Simulation summary

With r2SCAN+rVV10, we obtain for Lu3O3SCl (space group R-3m, rhombohedral) a magnetization M of 0.0 μB/atom.